Within rev-vdW-DF2, the reaction Ir(cyclo[C(CHCH3)CHCHCHCH])(cod)* → Ir(cod)* + cyclo[C(CHCH3)CHCHCHCH]* on Ir(211) (cod: 1,5-cyclooctadiene) is found to have a magnitude of the transition state's imaginary frequency (rigid slab) of 59 cm-1, a net Bader charge on the adsorbate in the transition state of -0.35 e and a zero-point correction to the forward barrier of -0.01 eV.